{"formula": "Si diffusion along the Σ11 (332)[1-10] symmetric tilt grain boundary in bcc Mo", "xc": "RPBE", "remark": "the same calculation in r2SCAN missed its lab check", "migration energy of the substitutional silicon–molybdenum vacancy complex along [11̄0] [eV]": 1.84, "migration energy of the substitutional silicon–molybdenum vacancy complex along [113̄] [eV]": 1.62, "activation energy for migration of the Si interstitial or interstitialcy along [11̄0] [eV]": 2.29, "activation energy for migration of the Si interstitial or interstitialcy along [113̄] [eV]": 1.80}
{"formula": "Ni at the (10-13)[1-210] symmetric tilt grain boundary in hcp Ru", "case": "1.5 solute atoms per nm²", "xc": "DFT-PBEsol", "remark": "the same calculation in r2SCAN missed its lab check", "impurity segregation energy at its preferred segregation site, relative to its preferred site in bulk ruthenium (negative if bound) [eV]": -0.45}
{"formula": "Ia-3 phase of In₂O₃ with germanium incorporated at 1.56% of its indium sites (4.8×10²⁰ dopants per cm³)", "case": "ordered neutral dopants, site CN = 6 (O neighbors), undoped-host lattice (r2SCAN), site sym. -3, w/o SOC", "xc": "LAK on r2SCAN geometries", "remark": "not checked against measurements; another form is close in energy, and other methods may prefer it", "impurity scattering potential for electrons (rms matrix element times cell volume) at q = 0.54 Å⁻¹ and 0.99 eV from the conduction band edge [eV Å³]": 41}
{"formula": "bare ZrN(100)", "case": "ordered monolayer of the carboxylic acid C19H38O2 (R-COOH → RCOO* + ½ H2, R = octadecyl), 3.82 molecules per nm², 2 per cell", "xc": "rev-vdW-DF2", "count of tail torsion angles in the gauche state [per cell]": 0, "mean number of surface anchoring bonds [per molecule]": 2, "average length of the bonds between the molecule's oxygen and surface zirconium [Å]": 2.21}
{"formula": "germanium (110) surface, fully hydrogen-terminated with one H per top Ge atom, after adsorbing 8.8 H per nm²", "case": "reaction 1/2 H2(g) → H(surface), surface unit cell of 1.36 nm²", "xc": "r2SCAN+rVV10", "remark": "this method missed its lab check on metals; a rebuilt layer, which a real surface needn't reach", "mean ΔE_rxn from zero up to this coverage [eV]": 0.20}
{"formula": "V_O + S near the interface of o-Hf₀.₅Zr₀.₅O₂(100) on amorphous SiO₂", "case": "0.7 Å beyond interface 1, inside orthorhombic Hf₀.₅Zr₀.₅O₂", "xc": "TASK", "remark": "one site in one model; a metastable level in HSE06; includes a wider rearrangement of the stack; the same calculation in HSE06 missed its lab check", "CTL (+4/+3) relative to the o-Hf₀.₅Zr₀.₅O₂ VBM [eV]": 0.94, "CTL (+3/+2) relative to the o-Hf₀.₅Zr₀.₅O₂ VBM [eV]": 1.22}
{"formula": "α-alumina", "sg": "No. 167", "case": "(C_Al–Zn_Al) defect complex, charge -1, spin 1/2, about C1 symmetry, nucleus: O with 1 C at 1.40 Å and 3 Al at 1.97 to 2.12 Å, 1.4 Å from the atom with the most spin", "xc": "r2SCAN on HSE06 geometries", "oxygen-17 quadrupole coupling constant (QCC) [MHz]": -8.64, "Voronoi spin population of the atom [electrons]": 0.059}
{"formula": "N-vacancy–2H complex near the interface of a Si₃N₄ overlayer on the polar GaN faces", "case": "distance from interface 2 6.0 Å, within GaN, (0001̄) N-face in contact with Si₃N₄", "xc": "DFT (r2SCAN)", "remark": "one site in one model; its depth differs with its charge; not checked against measurements", "binding energy vs. 2 free H atoms (bound if > 0), Fermi energy at the valence-band maximum of GaN [eV]": 6.71, "energy released on binding 2 free H atoms, EF at mid-gap of GaN [eV]": 4.34}